Computed values

- vacuum-separated ZrO2 (100) slab containing 8 cation planes and constructed from the tetragonal structure (space group P42/nmc), indexing cell 3.6 Å × 3.6 Å × 5.2 Å, O-to-NH substitution density of 1 per 37 Å² per side: r²SCAN+rVV10 (remark: the same calculation in HSE06 missed its lab check; it may have no barrier to the lower form; sensitive to the arrangement of H; only metastable; the k-mesh can miss a band edge) ionisation energy (from the bulk band edge, mean of both faces) 6.55 eV
- vacuum-separated HfO2 (001) slab containing 6 cation planes and constructed from the tetragonal structure (space group P42/nmc), orientation referred to a 3.6 Å × 3.6 Å × 5.2 Å cell, in-plane strain εxx = εyy = +3%, uncovered faces, symmetry kept fixed: HSE06 on r²SCAN+rVV10 geometries (remark: this method missed its lab check; keeps its phase only while its symmetry is held; the k-mesh can miss a band edge) ionisation energy (from the bulk band edge, mean of both faces) 8.65 eV